According to PET-OMAD-S (machine-learned potential), Mg3Zn4S3Se4 in Imm2, orthorhombic has a formation energy from the elements of -0.97 eV/atom.
At the SevenNet-0 (machine-learned potential) level, Ca2Sn2SiGeO10 in C2 shows a formation energy from the elements of -2.33 eV/atom.
According to PBEsol, Hf2VC3 in P2/m, monoclinic (remark: doubtful: it includes the strain energy of another functional's geometry) has a formation energy from the elements of -0.70 eV/atom.
According to PBEsol, Sc2GaN3 in P-3m1, trigonal has a formation energy from the elements of -1.43 eV/atom.
At the PET-OMat-S (machine-learned potential) level, Cs2InBiBr6 in Fm-3m, cubic shows a formation energy from the elements of -1.34 eV/atom.
At the LDA level, a nanosheet of ordered SnS0.5Se1.5 in Cm, monoclinic (number of layers: 1) (remark: doubtful: it includes the strain energy of another functional's geometry) shows a formation energy from the elements of -0.32 eV/atom.
At the PBEsol level, SrCaC2O6 in R-3, rhombohedral shows a formation energy from the elements of -2.35 eV/atom.
According to revPBE, CrWMo2O12 in P4, tetragonal (remark: doubtful: it includes the strain energy of another functional's geometry) has a formation energy from the elements of -1.68 eV/atom.